At the HSE06 (relaxed in HSE06) level, interstitial H in amorphous InGaZnO4 of low density (5.53 g/cm³) (168-atom sample no. 2) (remark: a learned potential made the glass; the activation energy is too high, to judge by measurements) shows a percolation barrier for migration, referenced to the deepest site, charge +1 of 1.43 eV.